| compound | symmetry | case | theory | result | expt. |
|---|---|---|---|---|---|
| orthorhombic MgHg$_{2}$Te$_{3}$ | Cmc2$_{1}$, No. 36 | - | WC | volume 34.6 Å³ per atom | - |
| Sr2ZrTiO6 | C2/m | - | PBE0 | computed smallest direct gap 4.979 eV | - |
| tetragonal Pt$_{2}$Si | - | - | rev-vdW-DF2 | formation energy -0.63 eV per atom | formation enthalpy = -213.4 kJ/mol |
| tetragonal ZnSnBi$_{2}$ | I$\bar{4}$2d, No. 122 | -0.75% strain applied along the [001] axis | r2SCAN meta-GGA | density of states within about 0.2 eV of the Fermi level 0.056 states/eV per atom; energy relative to the unstrained cell 0.210 meV/atom; uniaxial stress, positive in tension -0.254 GPa | - |